Simulation summary

## potassium nickel phosphide (K$_{3}$Ni$_{2}$P$_{2}$) [C2/m, monoclinic], element: Na
r²SCAN+rVV10 results
average binding energy of interstitial Na: -0.16 eV/atom
average open-circuit voltage (OCV) for Na insertion: -0.16 V
ΔV/V$_{0}$ on Na insertion: 79.4 %
sodium atoms accommodated per host formula unit: 2
energy above competing phases after full Na insertion: 79 meV/atom